Nb3SeI3Br4 (P3m1), at 300 K by r2SCAN+rVV10 => median vg (heat carriers, highest-κ direction) 1.7 km/s, median relaxation time of heat-carrying phonons along the highest-κ direction 20 ps